Computed values

When YFe2Co2 in I4/mmm is calculated with r2SCAN with spin–orbit coupling, the MCA constant is 0.66 MJ/m³, the magnetic anisotropy ΔE is 0.077 meV per magnetic atom, the anisotropy field Ba is 1.4 T, the hardness parameter κ is 0.76 and the theoretical (BH)_max is 282 kJ/m³.
When orthorhombic Co3Ni in No. 59 is calculated with r2SCAN with spin–orbit coupling, the MCA constant is 0.038 MJ/m³ and the magnetic anisotropy ΔE is 0.0025 meV per magnetic atom.
We ran r2SCAN with spin–orbit coupling on trigonal BaPdIrO6 in No. 149 (remark: may be wrong, to judge by measurements) and found that its MCA constant is 30.2 MJ/m³ and its magnetic anisotropy ΔE is 26 meV per magnetic atom.
We ran r2SCAN with spin–orbit coupling on YMn2Se4 in Cmcm and found that its MCA constant is 0.11 MJ/m³, its magnetic anisotropy ΔE is 0.055 meV per magnetic atom, its anisotropy field Ba is 0.42 T, its hardness parameter κ is 0.56 and its theoretical (BH)_max is 92 kJ/m³.